r²SCAN+SOC predicts that YAgSSe (space group R$\bar{3}$m, no. 166) has a volume of 23.3 Å³ per atom. optPBE-vdW predicts that In$_{5}$P$_{2}$As$_{2}$Sb (space group Cm, no. 8) (-0.8% uniaxial strain along [100]) has a volume of 29.8 Å³ per atom. GGA-PBEsol gives half-Heusler ScRhTe a volume of 20.3 Å³ per atom. r²SCAN gives intermetallic Ag$_{3}$Zn (space group I4/mmm, no. 139) a volume of 16.5 Å³ per atom.